| formula | space group | system | functional | remark | isotropic ¹⁷⁷Hf hyperfine coupling a [MHz] | axial ¹⁷⁷Hf hyperfine coupling b (A∥ = a + 2b) [MHz] |
|---|---|---|---|---|---|---|
| monoclinic hafnium dioxide | P21/c, #14 | Ni_Hf, charge 0, spin 1, about C1 symmetry, nucleus: Hf with 7 O at 2.04 to 2.25 Å, 3.82 Å from the atom with the most spin | r2SCAN on HSE06 geometries | hardly checked against measurements for such a metal; the ground state is unsure; the isotropic part lacks core polarization | -8.29 | -0.30 |